Computed values

Task: estimate the r²SCAN+D3(BJ) result for ZrTaSnS6 [Cm] (+1% biaxial strain in the (001) plane).
Answer: average DOS within approximately ±0.2 eV of the Fermi level 0.263 states/eV per atom, energy difference ΔE with respect to the unstrained lattice 1.051 meV atom⁻¹ and average in-plane stress (tensile positive) 0.800 GPa

Task: estimate the DFT (PBEsol) result for Cd$_3$Be$_2$SSe$_4$ [Imm2].
Answer: formation enthalpy -0.62 eV atom⁻¹